Task: estimate the GGA-PBEsol result for a Te atom occupying an I lattice site (Te_I) (next to 2 In, 3 Rb and 1 Tl) in Rb2TlInI4 in P2/m (substituted fraction x = 1/16).
Answer: substitution energy 1.90 eV

Q: What does GGA-PBEsol give for the (110) CaLaYAg surface in P4mm (10.2 Å thick film)?
A: The work function is 3.00 eV.

Q: What does PBEsol+DMFT give for Ta5Fe in P4/mmm?
A: The largest lasting moment of a d shell in the paramagnet is 0.454 μB, the largest instantaneous moment of a d shell is 1.830 μB and the mass enhancement of the quasiparticles is 1.195.

Q: What does r²SCAN give for Zr4AlIn in Amm2?
A: The density is 6.524 g/cm³, the mean distance to the nearest neighbour is 2.881 Å, the mean distance from In to its 11 nearest neighbours is 3.113 Å and the mean distance from Al to its 11 nearest neighbours is 3.086 Å.